DFT results

compound, case, functional, remark, result
near-interface Si DB (three O back bonds) in nitrided SiO₂ on Si(110), "6.1 Å into the amorphous SiO2 from interface 1, total charge 0, reaction: Si• + H2 → Si-H + H", r2SCAN + transition-state theory with a kT/h prefactor, one path at one site in one model; the same calculation in HSE06 missed its lab check, "log10 kf (kf in s⁻¹, ZPE-corrected) at 125 °C 8.6; log10 kf (kf in s⁻¹, ZPE-corrected) at 400 °C 10.6"
a Si dangling bond (backed by three C) near the interface of nitrided SiO2 on the polar faces of 4H-SiC, "0.7 Å into the 4H-SiC from interface 1, the Si face, (0001), of 4H-SiC against nitrided SiO2, total charge 0, reaction: Si-H + H2O → Si-OH + H2", RPBE + transition-state theory with a kT/h prefactor, one path at one site in one model; not checked against measurements, "log10 kf (kf in s⁻¹, ZPE-corrected) at 125 °C -3.3; log10 kf (kf in s⁻¹, ZPE-corrected) at 400 °C 3.6; log10(k_reverse [s⁻¹]) at 125 °C, incl. ZPE -23.7; log10(k_reverse [s⁻¹]) at 400 °C, incl. ZPE -8.5"
regular O atom near the interface of HfO2/SiO2 on Si(001), "1.0 Å into the amorphous SiO2 from interface 1, the upper (001) face of Si against SiO2, total charge +1, reaction: H in a bond of the channel → H on the interface's O", HSE06 + transition-state theory with a kT/h prefactor, one path at one site in one model; the reactants have a lower arrangement; not checked against measurements, "log10 kf (kf in s⁻¹, ZPE-corrected) at 125 °C -1.9; log10 kf (kf in s⁻¹, ZPE-corrected) at 400 °C 4.4"
a Si dangling bond (backed by two Ge and one O) near the interface of HfO2/SiO2 on Si0.75Ge0.25(001) strained to Si, "0.4 Å into the Si0.75Ge0.25 from interface 4, the lower (001) face of Si0.75Ge0.25 against SiO2, total charge 0, reaction: Si-H + HF → Si-F + H2", HISS + transition-state theory with a kT/h prefactor, one path at one site in one model; the molecule starts bonded to another atom; an end point may not be fully relaxed; not checked against measurements, "log10 kf (kf in s⁻¹, ZPE-corrected) at 125 °C -11.3; log10 kf (kf in s⁻¹, ZPE-corrected) at 400 °C -1.2"
Si3≡Si• dangling bond near the Si₂N₂O/Si(001) interface, "1.0 Å into the Si from interface 2, total charge 0, reaction: Si• + H2 → Si-H + H", HSE06 + transition-state theory with a kT/h prefactor, "one path at one site in one model; the released atom ends up bonded, not free; an end point may not be fully relaxed; this method missed its lab check", "log10 kf (kf in s⁻¹, ZPE-corrected) at 125 °C 4.4; log10 kf (kf in s⁻¹, ZPE-corrected) at 400 °C 8.1"
O vacancy near the interface of Hf₀.₅Zr₀.₅O₂ on SiO₂ on Si(001), "1.1 Å into the amorphous Hf0.5Zr0.5O2 from interface 2, the first interface of SiO2 with Hf0.5Zr0.5O2, total charge +1, reaction: H in the O vacancy → the vacancy + H on a nearby anion", r2SCAN + transition-state theory with a kT/h prefactor, one path at one site in one model; not checked against measurements, "log10 kf (kf in s⁻¹, ZPE-corrected) at 125 °C -26.7; log10 kf (kf in s⁻¹, ZPE-corrected) at 400 °C -10.3; log10(k_reverse [s⁻¹]) at 125 °C, incl. ZPE 8.2; log10(k_reverse [s⁻¹]) at 400 °C, incl. ZPE 10.3"
SiO₂ on biaxially strained Si₀.₇₅Ge₀.₂₅(001) (in-plane lattice constant of Si), "Si dangling bond (backed by two Si and one Ge, a centre of the Pb family) near the interface, 0.9 Å into the Si0.75Ge0.25 from interface 1, total charge 0, reaction: Si-H → H in one of that atom's back bonds", r2SCAN + transition-state theory with a kT/h prefactor, one path at one site in one model; the same calculation in HSE06 missed its lab check, "log10 kf (kf in s⁻¹, ZPE-corrected) at 125 °C -8.7; log10 kf (kf in s⁻¹, ZPE-corrected) at 400 °C 0.3"
an O vacancy near the interface of amorphous SiO2 on amorphous InGaZnO4 (model 2), "1.8 Å into the amorphous SiO2 from interface 2, total charge +2, reaction: H in the O vacancy + H on a nearby anion → the vacancy + H2", HISS + transition-state theory with a kT/h prefactor, one path at one site in one model; not checked against measurements, "log10 kf (kf in s⁻¹, ZPE-corrected) at 125 °C -7.7; log10 kf (kf in s⁻¹, ZPE-corrected) at 400 °C 1.0; log10(k_reverse [s⁻¹]) at 125 °C, incl. ZPE -2.0; log10(k_reverse [s⁻¹]) at 400 °C, incl. ZPE 4.3"
dangling bond of N3≡Ga• type near the Si₃N₄ interface with both polar faces of GaN, "0.6 Å into the GaN from interface 1, the Ga face, (0001), of GaN against Si3N4, total charge 0, reaction: among the atoms of Ga-H + HF, a step that breaks Ga-H, Ga-F, Si-F and N-H and forms Ga-F and H-H", HSE06 + transition-state theory with a kT/h prefactor, one path at one site in one model; a more direct path may be much lower; not checked against measurements, "log10 kf (kf in s⁻¹, ZPE-corrected) at 125 °C -5.5; log10 kf (kf in s⁻¹, ZPE-corrected) at 400 °C 2.2; log10(k_reverse [s⁻¹]) at 125 °C, incl. ZPE 0.6; log10(k_reverse [s⁻¹]) at 400 °C, incl. ZPE 5.8"
host O atom near the interface of a-HfO₂ on a-InGa₃Zn₂O₈, "3.0 Å into the amorphous HfO2 from interface 2, total charge +1, reaction: O-H → H on another O, sought towards the channel's middle", HSE06 + transition-state theory with a kT/h prefactor, one path at one site in one model; not checked against measurements, "log10 kf (kf in s⁻¹, ZPE-corrected) at 125 °C -3.2; log10 kf (kf in s⁻¹, ZPE-corrected) at 400 °C 3.6; log10(k_reverse [s⁻¹]) at 125 °C, incl. ZPE -1.7; log10(k_reverse [s⁻¹]) at 400 °C, incl. ZPE 4.5"